Calculated properties

optB86b-vdW on r2SCAN geometries predicts that Ga solute in zirconium nitride (ZrN) (Fm-3m) (chemical potentials bounded by the elemental phases or spontaneous vacancy formation, competing compounds not considered) (remark: the same calculation in r2SCAN missed its lab check) has an equilibrium activation energy for diffusion by the N vacancy mechanism, relative to its most stable site (Zr-rich limit) of 3.06 eV and a Q (V_N mechanism, equilibrium, N-rich, from the most stable site) of 10.42 eV.